Relaxed structures from a DFT study of these cases:
- a 2-atom Re cluster on bare β-Si3N4(0001)
- a single Re adatom on bare β-Si3N4(0001)
- a 3-atom Re cluster on bare β-Si3N4(0001)
- a 4-atom Re cluster on bare β-Si3N4(0001)
- a 5-atom Re cluster on bare β-Si3N4(0001)
- a 6-atom Re cluster on bare β-Si3N4(0001)

They can include metastable forms and reference structures, such as a clean host or a free molecule. Learned potentials proposed many of the starting structures, and made any amorphous part.

A slab (H18N60Re3Si45, net moment 1 μB), relaxed in r2SCAN+rVV10 with the first 60 atoms held:
126
Lattice="13.1581 0 0 -6.5791 11.3953 0 0 0 25.8" pbc="T T F"
H 10.907 0.976 2
H 6.859 1.36 2
H 1.971 1.461 2
H 4.328 4.775 2
H 0.28 5.159 2
H 8.55 5.26 2
H -2.251 8.573 2
H 6.859 8.957 2
H 1.971 9.058 2
H 4.547 1.866 2.36
H -0.658 2.726 2.36
H 9.269 3.005 2.36
H -2.032 5.664 2.36
H 5.922 6.525 2.36
H 2.69 6.803 2.36
H 4.547 9.463 2.36
H -0.657 10.323 2.36
H -3.889 10.601 2.36
N 8.772 0 3.197
Si 10.487 0.212 3.197
Si 7.731 1.379 3.197
Si 1.52 2.207 3.197
N -0.204 2.392 3.197
N 4.609 2.426 3.197
N 8.752 2.779 3.197
N 2.193 3.798 3.197
Si 3.908 4.011 3.197
Si 1.152 5.177 3.197
Si 8.099 6.006 3.197
N -1.97 6.225 3.197
N 6.376 6.19 3.197
N 2.173 6.577 3.197
N -4.386 7.597 3.197
Si -2.672 7.809 3.197
Si 7.731 8.975 3.197
Si 1.52 9.804 3.197
N -0.204 9.989 3.197
N 4.609 10.023 3.197
N -4.406 10.375 3.197
N 4.386 0 4.649
N 10.985 1.02 4.649
N 1.97 1.372 4.649
N 6.782 1.406 4.649
Si 5.059 1.591 4.649
Si -1.152 2.42 4.649
Si 9.251 3.586 4.649
N -2.193 3.798 4.649
N 4.406 4.818 4.649
N 0.203 5.205 4.649
N 8.549 5.171 4.649
Si -1.52 5.39 4.649
Si 5.427 6.218 4.649
Si 2.672 7.384 4.649
N 4.386 7.597 4.649
N -2.173 8.617 4.649
N 1.97 8.969 4.649
N 6.782 9.003 4.649
Si 5.059 9.188 4.649
Si -1.152 10.017 4.649
Si -3.908 11.183 4.649
N 8.773 0.008 6.128
Si 10.502 0.196 6.108
Si 7.75 1.411 6.075
Si 1.498 2.203 6.108
N -0.224 2.385 6.099
N 4.659 2.414 6.117
N 8.739 2.828 6.117
N 2.2 3.794 6.125
Si 3.925 3.978 6.075
Si 1.163 5.19 6.073
Si 8.061 6.006 6.075
N -1.923 6.232 6.107
N 6.339 6.153 6.117
N 2.143 6.615 6.107
N 8.763 7.593 6.127
Si -2.667 7.794 6.073
Si 7.737 8.997 6.11
Si 1.503 9.807 6.074
N -0.221 9.944 6.107
N 4.626 10.009 6.098
N -4.401 10.396 6.098
Si -1.212 2.458 7.539
N 0.223 5.095 7.544
N -2.279 8.654 7.545
N 2.052 9.04 7.546
Si 5.058 9.117 7.537
Si -3.845 11.218 7.536
N 4.43 0.003 7.568
N 10.961 1.02 7.567
N 1.982 1.393 7.562
N 6.837 1.354 7.559
Si 5.109 1.586 7.639
Si 9.231 3.632 7.639
N 10.94 3.835 7.568
N 4.332 4.796 7.56
N 8.567 5.245 7.56
Si -1.502 5.409 7.63
Si 5.398 6.177 7.64
Si 2.646 7.389 7.632
N 4.367 7.557 7.569
N 6.796 8.986 7.569
Si -1.145 9.992 7.63
Si 7.987 1.463 8.805
Si 3.846 3.743 8.803
Si 1.394 5.196 8.771
Si 7.899 6.191 8.804
Si -2.772 7.588 8.773
Si 1.376 10.002 8.772
N 4.563 9.966 8.942
N 4.629 2.365 9.05
N -0.237 2.453 8.951
N 8.799 2.824 9.049
N -1.963 6.226 9.021
N 6.314 6.206 9.05
N 2.17 6.578 9.02
N -0.208 9.984 9.022
N -4.333 10.375 8.95
Si 10.589 0.213 9.085
Si 1.465 2.101 9.09
Si 7.677 9.074 9.094
N 8.807 0.02 9.271
N 2.188 3.749 9.266
N 8.737 7.623 9.269
Re -0.591 1.244 10.446
Re 5.824 10.304 10.401
Re -5.199 11.304 10.433

A slab (H18N60Re3Si45, net moment 1 μB), relaxed in r2SCAN+rVV10 with the first 60 atoms held:
126
Lattice="13.1581 0 0 -6.5791 11.3953 0 0 0 25.8" pbc="T T F"
H 10.907 0.976 2
H 6.859 1.36 2
H 1.971 1.461 2
H 4.328 4.775 2
H 0.28 5.159 2
H 8.55 5.26 2
H -2.251 8.573 2
H 6.859 8.957 2
H 1.971 9.058 2
H 4.547 1.866 2.36
H -0.658 2.726 2.36
H 9.269 3.005 2.36
H -2.032 5.664 2.36
H 5.922 6.525 2.36
H 2.69 6.803 2.36
H 4.547 9.463 2.36
H -0.657 10.323 2.36
H -3.889 10.601 2.36
N 8.772 0 3.197
Si 10.487 0.212 3.197
Si 7.731 1.379 3.197
Si 1.52 2.207 3.197
N -0.204 2.392 3.197
N 4.609 2.426 3.197
N 8.752 2.779 3.197
N 2.193 3.798 3.197
Si 3.908 4.011 3.197
Si 1.152 5.177 3.197
Si 8.099 6.006 3.197
N -1.97 6.225 3.197
N 6.376 6.19 3.197
N 2.173 6.577 3.197
N -4.386 7.597 3.197
Si -2.672 7.809 3.197
Si 7.731 8.975 3.197
Si 1.52 9.804 3.197
N -0.204 9.989 3.197
N 4.609 10.023 3.197
N -4.406 10.375 3.197
N 4.386 0 4.649
N 10.985 1.02 4.649
N 1.97 1.372 4.649
N 6.782 1.406 4.649
Si 5.059 1.591 4.649
Si -1.152 2.42 4.649
Si 9.251 3.586 4.649
N -2.193 3.798 4.649
N 4.406 4.818 4.649
N 0.203 5.205 4.649
N 8.549 5.171 4.649
Si -1.52 5.39 4.649
Si 5.427 6.218 4.649
Si 2.672 7.384 4.649
N 4.386 7.597 4.649
N -2.173 8.617 4.649
N 1.97 8.969 4.649
N 6.782 9.003 4.649
Si 5.059 9.188 4.649
Si -1.152 10.017 4.649
Si -3.908 11.183 4.649
N 8.794 0.02 6.109
Si 10.522 0.174 6.08
Si 7.744 1.395 6.07
Si 1.493 2.209 6.075
N -0.23 2.342 6.115
N 4.661 2.424 6.118
N 8.709 2.825 6.105
N 2.198 3.796 6.12
Si 3.925 3.995 6.079
Si 1.162 5.198 6.093
Si 8.069 6.013 6.07
N -1.979 6.208 6.085
N 6.345 6.161 6.114
N 2.163 6.614 6.121
N 8.755 7.609 6.116
Si -2.682 7.793 6.088
Si 7.735 9.015 6.086
Si 1.512 9.827 6.085
N -0.215 9.984 6.1
N 4.675 10.001 6.131
N -4.422 10.431 6.125
N 10.933 3.731 7.536
N 0.184 5.118 7.498
N 8.644 5.247 7.527
Si -1.539 5.285 7.486
N -2.204 8.587 7.53
N 2.085 9.089 7.516
N 4.389 0.003 7.605
N 10.938 0.997 7.569
N 6.817 1.292 7.555
N 1.992 1.454 7.572
Si 5.086 1.586 7.64
Si -1.169 2.386 7.627
Si 9.214 3.599 7.617
N 4.321 4.859 7.556
Si 2.642 7.454 7.6
N 6.838 8.925 7.582
Si -1.187 10 7.57
Si 5.442 6.21 7.654
N 4.37 7.575 7.672
Si 5.096 9.162 7.676
Si -3.917 11.221 7.657
Si 7.98 1.438 8.78
Si 1.352 2.442 8.797
Si 3.845 3.784 8.771
Si 8.027 6.219 8.781
Si -5.115 9.028 8.804
Si 3.868 11.354 8.817
N -0.188 9.8 8.945
N 4.633 2.413 9.029
N 8.754 2.819 9.031
N -2.085 6.018 8.974
N 6.435 6.216 9.012
N 1.735 6.823 8.954
Si 1.507 9.785 9.016
N -0.247 2.507 9.057
Si 1.026 5.261 9.054
Si -2.385 7.74 9.053
N 4.636 9.976 9.077
N -4.385 10.433 9.055
N 2.198 3.881 9.231
N 8.781 0.001 9.29
N -4.237 7.613 9.28
Re 0.153 7.915 9.718
Re -0.913 5.424 10.4
Re -0.509 7.12 11.767

A slab (H18N60Re3Si45, net moment 1 μB), relaxed in PBEsol with the first 60 atoms held:
126
Lattice="13.1581 0 0 -6.5791 11.3953 0 0 0 25.8" pbc="T T F"
H 10.907 0.976 2
H 6.859 1.36 2
H 1.971 1.461 2
H 4.328 4.775 2
H 0.28 5.159 2
H 8.55 5.26 2
H -2.251 8.573 2
H 6.859 8.957 2
H 1.971 9.058 2
H 4.547 1.866 2.36
H -0.658 2.726 2.36
H 9.269 3.005 2.36
H -2.032 5.664 2.36
H 5.922 6.525 2.36
H 2.69 6.803 2.36
H 4.547 9.463 2.36
H -0.657 10.323 2.36
H -3.889 10.601 2.36
N 8.772 0 3.197
Si 10.487 0.212 3.197
Si 7.731 1.379 3.197
Si 1.52 2.207 3.197
N -0.204 2.392 3.197
N 4.609 2.426 3.197
N 8.752 2.779 3.197
N 2.193 3.798 3.197
Si 3.908 4.011 3.197
Si 1.152 5.177 3.197
Si 8.099 6.006 3.197
N -1.97 6.225 3.197
N 6.376 6.19 3.197
N 2.173 6.577 3.197
N -4.386 7.597 3.197
Si -2.672 7.809 3.197
Si 7.731 8.975 3.197
Si 1.52 9.804 3.197
N -0.204 9.989 3.197
N 4.609 10.023 3.197
N -4.406 10.375 3.197
N 4.386 0 4.649
N 10.985 1.02 4.649
N 1.97 1.372 4.649
N 6.782 1.406 4.649
Si 5.059 1.591 4.649
Si -1.152 2.42 4.649
Si 9.251 3.586 4.649
N -2.193 3.798 4.649
N 4.406 4.818 4.649
N 0.203 5.205 4.649
N 8.549 5.171 4.649
Si -1.52 5.39 4.649
Si 5.427 6.218 4.649
Si 2.672 7.384 4.649
N 4.386 7.597 4.649
N -2.173 8.617 4.649
N 1.97 8.969 4.649
N 6.782 9.003 4.649
Si 5.059 9.188 4.649
Si -1.152 10.017 4.649
Si -3.908 11.183 4.649
N 8.773 0.009 6.142
Si 10.503 0.203 6.117
Si 7.745 1.409 6.083
Si 1.503 2.198 6.117
N -0.222 2.384 6.104
N 4.66 2.415 6.123
N 8.737 2.828 6.123
N 2.2 3.793 6.141
Si 3.926 3.983 6.084
Si 1.158 5.187 6.081
Si 8.064 6.003 6.084
N -1.922 6.235 6.112
N 6.339 6.152 6.124
N 2.141 6.614 6.112
N 8.763 7.593 6.142
Si -2.667 7.799 6.081
Si 7.73 8.995 6.118
Si 1.508 9.804 6.082
N -0.219 9.942 6.112
N 4.625 10.012 6.102
N -4.403 10.394 6.102
Si -1.205 2.463 7.549
Si 5.05 9.122 7.547
Si -3.844 11.209 7.545
N 4.432 0.004 7.577
N 10.962 1.025 7.579
N 1.984 1.388 7.577
N 6.832 1.353 7.57
N 10.938 3.837 7.578
N 4.333 4.801 7.572
N 0.214 5.087 7.553
N 8.569 5.241 7.571
Si -1.512 5.416 7.641
Si 2.644 7.377 7.642
N 4.366 7.556 7.581
N -2.281 8.666 7.554
N 2.064 9.036 7.555
N 6.791 8.984 7.582
Si -1.133 9.997 7.641
Si 5.101 1.592 7.65
Si 9.229 3.622 7.65
Si 5.406 6.181 7.652
Si 7.99 1.457 8.817
Si 3.839 3.742 8.816
Si 1.394 5.184 8.78
Si 7.901 6.196 8.816
Si -2.781 7.592 8.781
Si 1.386 10.009 8.78
N -0.235 2.457 8.972
N -1.971 6.224 9.045
N 2.175 6.571 9.045
N -0.204 9.992 9.046
N 4.562 9.97 8.964
N -4.331 10.367 8.97
Si 10.598 0.233 9.112
Si 1.474 2.084 9.119
N 4.623 2.357 9.078
N 8.807 2.823 9.078
N 6.31 6.216 9.079
Si 7.66 9.071 9.119
N 8.816 0.021 9.307
N 2.183 3.741 9.303
N 8.733 7.628 9.305
Re -0.595 1.239 10.45
Re 5.823 10.306 10.416
Re -5.205 11.294 10.439

A slab (H18N60Re3Si45, net moment 1 μB), relaxed in rev-vdW-DF2 with the first 60 atoms held:
126
Lattice="13.1581 0 0 -6.5791 11.3953 0 0 0 25.8" pbc="T T F"
H 10.907 0.976 2
H 6.859 1.36 2
H 1.971 1.461 2
H 4.328 4.775 2
H 0.28 5.159 2
H 8.55 5.26 2
H -2.251 8.573 2
H 6.859 8.957 2
H 1.971 9.058 2
H 4.547 1.866 2.36
H -0.658 2.726 2.36
H 9.269 3.005 2.36
H -2.032 5.664 2.36
H 5.922 6.525 2.36
H 2.69 6.803 2.36
H 4.547 9.463 2.36
H -0.657 10.323 2.36
H -3.889 10.601 2.36
N 8.772 0 3.197
Si 10.487 0.212 3.197
Si 7.731 1.379 3.197
Si 1.52 2.207 3.197
N -0.204 2.392 3.197
N 4.609 2.426 3.197
N 8.752 2.779 3.197
N 2.193 3.798 3.197
Si 3.908 4.011 3.197
Si 1.152 5.177 3.197
Si 8.099 6.006 3.197
N -1.97 6.225 3.197
N 6.376 6.19 3.197
N 2.173 6.577 3.197
N -4.386 7.597 3.197
Si -2.672 7.809 3.197
Si 7.731 8.975 3.197
Si 1.52 9.804 3.197
N -0.204 9.989 3.197
N 4.609 10.023 3.197
N -4.406 10.375 3.197
N 4.386 0 4.649
N 10.985 1.02 4.649
N 1.97 1.372 4.649
N 6.782 1.406 4.649
Si 5.059 1.591 4.649
Si -1.152 2.42 4.649
Si 9.251 3.586 4.649
N -2.193 3.798 4.649
N 4.406 4.818 4.649
N 0.203 5.205 4.649
N 8.549 5.171 4.649
Si -1.52 5.39 4.649
Si 5.427 6.218 4.649
Si 2.672 7.384 4.649
N 4.386 7.597 4.649
N -2.173 8.617 4.649
N 1.97 8.969 4.649
N 6.782 9.003 4.649
Si 5.059 9.188 4.649
Si -1.152 10.017 4.649
Si -3.908 11.183 4.649
N 8.774 0.009 6.142
Si 10.505 0.203 6.123
Si 7.745 1.41 6.089
Si 1.501 2.196 6.123
N -0.224 2.383 6.11
N 4.66 2.413 6.129
N 8.738 2.829 6.129
N 2.2 3.792 6.14
Si 3.927 3.983 6.09
Si 1.159 5.188 6.087
Si 8.063 6.003 6.09
N -1.92 6.232 6.12
N 6.338 6.153 6.13
N 2.143 6.617 6.12
N 8.763 7.593 6.141
Si -2.666 7.798 6.087
Si 7.73 8.996 6.124
Si 1.506 9.805 6.087
N -0.222 9.942 6.12
N 4.628 10.011 6.109
N -4.403 10.397 6.109
N 4.429 0.003 7.587
N 10.962 1.019 7.593
N 1.978 1.39 7.59
N 6.835 1.355 7.581
Si -1.203 2.457 7.562
N 10.941 3.835 7.587
N 4.334 4.798 7.582
N 0.222 5.092 7.566
N 8.566 5.242 7.581
N 4.367 7.56 7.591
N -2.28 8.656 7.567
N 2.055 9.041 7.568
N 6.796 8.987 7.596
Si 5.055 9.127 7.56
Si -3.851 11.21 7.559
Si 5.103 1.591 7.66
Si 9.228 3.625 7.66
Si -1.504 5.413 7.652
Si 5.404 6.179 7.662
Si 2.643 7.385 7.654
Si -1.14 9.991 7.652
Si 3.854 3.755 8.849
Si 1.383 5.197 8.816
Si 7.905 6.177 8.85
Si -2.764 7.595 8.817
Si 1.38 9.993 8.816
Si 7.972 1.464 8.851
N -0.237 2.454 8.992
N 4.565 9.971 8.984
N -4.332 10.37 8.991
Si 10.593 0.233 9.133
Si 1.475 2.089 9.139
N 4.626 2.357 9.092
N 8.804 2.826 9.092
N -1.961 6.217 9.064
N 6.309 6.212 9.093
N 2.176 6.582 9.063
Si 7.665 9.066 9.14
N -0.215 9.987 9.065
N 8.806 0.021 9.321
N 2.188 3.751 9.318
N 8.739 7.618 9.319
Re -0.609 1.243 10.489
Re 5.827 10.289 10.454
Re -5.196 11.304 10.478

A slab (H18N60Re3Si45, net moment 1 μB), relaxed in PBEsol with the first 60 atoms held:
126
Lattice="13.1581 0 0 -6.5791 11.3953 0 0 0 25.8" pbc="T T F"
H 10.907 0.976 2
H 6.859 1.36 2
H 1.971 1.461 2
H 4.328 4.775 2
H 0.28 5.159 2
H 8.55 5.26 2
H -2.251 8.573 2
H 6.859 8.957 2
H 1.971 9.058 2
H 4.547 1.866 2.36
H -0.658 2.726 2.36
H 9.269 3.005 2.36
H -2.032 5.664 2.36
H 5.922 6.525 2.36
H 2.69 6.803 2.36
H 4.547 9.463 2.36
H -0.657 10.323 2.36
H -3.889 10.601 2.36
N 8.772 0 3.197
Si 10.487 0.212 3.197
Si 7.731 1.379 3.197
Si 1.52 2.207 3.197
N -0.204 2.392 3.197
N 4.609 2.426 3.197
N 8.752 2.779 3.197
N 2.193 3.798 3.197
Si 3.908 4.011 3.197
Si 1.152 5.177 3.197
Si 8.099 6.006 3.197
N -1.97 6.225 3.197
N 6.376 6.19 3.197
N 2.173 6.577 3.197
N -4.386 7.597 3.197
Si -2.672 7.809 3.197
Si 7.731 8.975 3.197
Si 1.52 9.804 3.197
N -0.204 9.989 3.197
N 4.609 10.023 3.197
N -4.406 10.375 3.197
N 4.386 0 4.649
N 10.985 1.02 4.649
N 1.97 1.372 4.649
N 6.782 1.406 4.649
Si 5.059 1.591 4.649
Si -1.152 2.42 4.649
Si 9.251 3.586 4.649
N -2.193 3.798 4.649
N 4.406 4.818 4.649
N 0.203 5.205 4.649
N 8.549 5.171 4.649
Si -1.52 5.39 4.649
Si 5.427 6.218 4.649
Si 2.672 7.384 4.649
N 4.386 7.597 4.649
N -2.173 8.617 4.649
N 1.97 8.969 4.649
N 6.782 9.003 4.649
Si 5.059 9.188 4.649
Si -1.152 10.017 4.649
Si -3.908 11.183 4.649
N 8.797 0.021 6.122
Si 10.526 0.178 6.09
Si 7.74 1.392 6.078
Si 1.497 2.206 6.083
N -0.229 2.34 6.121
N 4.66 2.424 6.124
N 8.705 2.825 6.111
N 2.198 3.796 6.133
Si 3.926 3.999 6.087
Si 1.158 5.195 6.099
Si 8.073 6.012 6.077
N -1.981 6.211 6.091
N 6.346 6.16 6.119
N 2.163 6.612 6.127
N 8.753 7.611 6.131
Si -2.683 7.799 6.096
Si 7.728 9.015 6.095
Si 1.518 9.825 6.093
N -0.212 9.982 6.107
N 4.677 10.002 6.138
N -4.425 10.432 6.132
N 10.93 3.732 7.545
N 0.179 5.113 7.505
N 8.654 5.246 7.535
Si -1.546 5.292 7.503
N -2.207 8.589 7.546
N 2.102 9.09 7.524
N 4.388 0 7.618
N 10.943 1.002 7.583
N 6.809 1.28 7.562
N 1.996 1.45 7.584
Si 5.078 1.588 7.649
Si -1.159 2.394 7.639
Si 9.211 3.59 7.628
N 4.323 4.867 7.563
Si 2.641 7.445 7.611
N 6.828 8.922 7.593
Si -1.178 9.999 7.583
Si 5.453 6.214 7.665
N 4.369 7.572 7.686
Si 5.083 9.166 7.687
Si -3.919 11.211 7.669
Si 7.979 1.431 8.787
Si 1.36 2.454 8.807
Si 3.846 3.783 8.777
Si 8.035 6.222 8.792
Si -5.115 9.022 8.813
Si 3.858 11.353 8.828
N -2.097 6.013 9.006
N 6.437 6.221 9.038
N 1.716 6.83 8.971
N -0.184 9.78 8.968
Si 1.524 9.768 9.038
N 4.632 2.405 9.056
N -0.246 2.533 9.084
N 8.755 2.817 9.055
Si 1.006 5.255 9.072
Si -2.386 7.749 9.078
N 4.622 9.965 9.106
N -4.382 10.431 9.083
N 2.203 3.893 9.26
N -4.232 7.615 9.314
N 2.195 11.391 9.325
Re 0.144 7.907 9.724
Re -0.916 5.42 10.418
Re -0.485 7.121 11.771

A slab (H18N60Re3Si45, net moment 1 μB), relaxed in rev-vdW-DF2 with the first 60 atoms held:
126
Lattice="13.1581 0 0 -6.5791 11.3953 0 0 0 25.8" pbc="T T F"
H 10.907 0.976 2
H 6.859 1.36 2
H 1.971 1.461 2
H 4.328 4.775 2
H 0.28 5.159 2
H 8.55 5.26 2
H -2.251 8.573 2
H 6.859 8.957 2
H 1.971 9.058 2
H 4.547 1.866 2.36
H -0.658 2.726 2.36
H 9.269 3.005 2.36
H -2.032 5.664 2.36
H 5.922 6.525 2.36
H 2.69 6.803 2.36
H 4.547 9.463 2.36
H -0.657 10.323 2.36
H -3.889 10.601 2.36
N 8.772 0 3.197
Si 10.487 0.212 3.197
Si 7.731 1.379 3.197
Si 1.52 2.207 3.197
N -0.204 2.392 3.197
N 4.609 2.426 3.197
N 8.752 2.779 3.197
N 2.193 3.798 3.197
Si 3.908 4.011 3.197
Si 1.152 5.177 3.197
Si 8.099 6.006 3.197
N -1.97 6.225 3.197
N 6.376 6.19 3.197
N 2.173 6.577 3.197
N -4.386 7.597 3.197
Si -2.672 7.809 3.197
Si 7.731 8.975 3.197
Si 1.52 9.804 3.197
N -0.204 9.989 3.197
N 4.609 10.023 3.197
N -4.406 10.375 3.197
N 4.386 0 4.649
N 10.985 1.02 4.649
N 1.97 1.372 4.649
N 6.782 1.406 4.649
Si 5.059 1.591 4.649
Si -1.152 2.42 4.649
Si 9.251 3.586 4.649
N -2.193 3.798 4.649
N 4.406 4.818 4.649
N 0.203 5.205 4.649
N 8.549 5.171 4.649
Si -1.52 5.39 4.649
Si 5.427 6.218 4.649
Si 2.672 7.384 4.649
N 4.386 7.597 4.649
N -2.173 8.617 4.649
N 1.97 8.969 4.649
N 6.782 9.003 4.649
Si 5.059 9.188 4.649
Si -1.152 10.017 4.649
Si -3.908 11.183 4.649
N 8.795 0.019 6.122
Si 10.525 0.178 6.095
Si 7.741 1.393 6.083
Si 1.496 2.206 6.089
N -0.231 2.341 6.126
N 4.662 2.422 6.131
N 8.708 2.827 6.117
N 2.197 3.796 6.133
Si 3.926 3.998 6.093
Si 1.157 5.197 6.106
Si 8.072 6.012 6.083
N -1.977 6.209 6.098
N 6.343 6.161 6.127
N 2.161 6.616 6.133
N 8.755 7.611 6.131
Si -2.679 7.798 6.102
Si 7.729 9.015 6.101
Si 1.517 9.822 6.1
N -0.215 9.98 6.113
N 4.677 10 6.144
N -4.423 10.432 6.137
N 0.183 5.114 7.52
Si -1.542 5.296 7.516
N 8.646 5.25 7.548
N 2.092 9.091 7.541
N 4.389 0 7.624
N 10.942 0.999 7.592
N 6.817 1.286 7.575
N 1.993 1.45 7.593
Si -1.162 2.391 7.647
Si 9.21 3.597 7.638
N 10.932 3.734 7.554
N 4.32 4.859 7.577
Si 2.636 7.447 7.624
N -2.201 8.583 7.559
N 6.831 8.924 7.603
Si -1.177 9.998 7.595
Si 5.085 1.588 7.66
Si 5.446 6.208 7.677
N 4.367 7.572 7.695
Si 5.087 9.166 7.697
Si -3.92 11.214 7.678
Si 7.968 1.444 8.823
Si 1.361 2.429 8.843
Si 3.858 3.787 8.813
Si 8.027 6.205 8.828
Si -5.133 9.028 8.848
Si 3.876 11.368 8.864
N -2.091 6.015 9.026
N 1.722 6.824 8.995
N -0.184 9.799 8.988
N 4.639 2.401 9.073
N -0.249 2.521 9.098
N 8.757 2.828 9.073
Si 1.011 5.249 9.093
N 6.425 6.213 9.057
Si -2.392 7.752 9.099
Si 1.525 9.777 9.061
N 4.627 9.967 9.12
N -4.38 10.434 9.097
N 8.782 0.007 9.339
N 2.205 3.879 9.277
N -4.245 7.613 9.33
Re 0.143 7.914 9.765
Re -0.916 5.41 10.459
Re -0.473 7.111 11.828

A slab (H18N60Re4Si45, net moment 2 μB), relaxed in r2SCAN+rVV10 with the first 60 atoms held:
127
Lattice="13.1581 0 0 -6.5791 11.3953 0 0 0 25.8" pbc="T T F"
H 10.907 0.976 2
H 6.859 1.36 2
H 1.971 1.461 2
H 4.328 4.775 2
H 0.28 5.159 2
H 8.55 5.26 2
H -2.251 8.573 2
H 6.859 8.957 2
H 1.971 9.058 2
H 4.547 1.866 2.36
H -0.658 2.726 2.36
H 9.269 3.005 2.36
H -2.032 5.664 2.36
H 5.922 6.525 2.36
H 2.69 6.803 2.36
H 4.547 9.463 2.36
H -0.657 10.323 2.36
H -3.889 10.601 2.36
N 8.772 0 3.197
Si 10.487 0.212 3.197
Si 7.731 1.379 3.197
Si 1.52 2.207 3.197
N -0.204 2.392 3.197
N 4.609 2.426 3.197
N 8.752 2.779 3.197
N 2.193 3.798 3.197
Si 3.908 4.011 3.197
Si 1.152 5.177 3.197
Si 8.099 6.006 3.197
N -1.97 6.225 3.197
N 6.376 6.19 3.197
N 2.173 6.577 3.197
N -4.386 7.597 3.197
Si -2.672 7.809 3.197
Si 7.731 8.975 3.197
Si 1.52 9.804 3.197
N -0.204 9.989 3.197
N 4.609 10.023 3.197
N -4.406 10.375 3.197
N 4.386 0 4.649
N 10.985 1.02 4.649
N 1.97 1.372 4.649
N 6.782 1.406 4.649
Si 5.059 1.591 4.649
Si -1.152 2.42 4.649
Si 9.251 3.586 4.649
N -2.193 3.798 4.649
N 4.406 4.818 4.649
N 0.203 5.205 4.649
N 8.549 5.171 4.649
Si -1.52 5.39 4.649
Si 5.427 6.218 4.649
Si 2.672 7.384 4.649
N 4.386 7.597 4.649
N -2.173 8.617 4.649
N 1.97 8.969 4.649
N 6.782 9.003 4.649
Si 5.059 9.188 4.649
Si -1.152 10.017 4.649
Si -3.908 11.183 4.649
Si 10.502 0.178 6.065
Si 7.744 1.386 6.07
Si 1.489 2.206 6.072
N -0.23 2.368 6.107
N 4.647 2.424 6.107
N 8.719 2.817 6.108
N 2.189 3.793 6.121
Si 3.914 3.991 6.072
Si 1.16 5.195 6.097
Si 8.079 6.025 6.064
N -1.966 6.215 6.091
N 6.352 6.152 6.11
N 2.169 6.608 6.108
N -4.391 7.619 6.118
Si -2.662 7.798 6.113
Si 7.743 9.014 6.078
Si 1.505 9.786 6.129
N -0.219 9.967 6.106
N 4.653 10.006 6.12
N -4.41 10.418 6.116
N 2.2 11.383 6.122
N 10.922 1.031 7.519
N 6.804 1.324 7.542
N 1.995 1.423 7.545
N 4.298 4.847 7.544
N 0.187 5.151 7.519
Si -1.538 5.326 7.526
N 8.641 5.27 7.525
N 4.388 0.01 7.589
Si 5.075 1.6 7.631
Si -1.176 2.404 7.613
Si 9.219 3.626 7.619
N 10.936 3.768 7.556
Si 5.428 6.187 7.638
Si 2.72 7.412 7.565
N 4.417 7.597 7.608
N -2.198 8.595 7.583
N 2.004 9.005 7.617
N 6.824 8.95 7.564
Si 5.093 9.186 7.649
Si -1.194 10.012 7.557
Si -3.909 11.209 7.638
Si 10.449 0.016 8.775
Si 7.966 1.513 8.758
Si 1.316 2.34 8.797
Si 3.789 3.775 8.764
Si 7.949 6.194 8.769
Si -5.167 9.048 8.8
N 2.207 6.483 8.932
N -0.272 2.4 9.032
N 4.611 2.421 9.017
N 8.703 2.905 9.039
Si 1.011 5.181 9.043
N -1.982 6.154 8.961
N 6.367 6.161 9.024
N -0.195 9.958 8.96
N 4.601 10.007 9.044
N -4.369 10.416 9.045
Si -2.566 7.79 9.115
Si 1.553 9.825 9.135
N 8.796 0.098 9.21
N 2.135 3.777 9.241
N -4.36 7.602 9.265
Re -0.807 6.453 10.503
Re -0.437 8.828 10.53
Re 1.47 7.164 10.555
Re 1.687 9.272 11.471
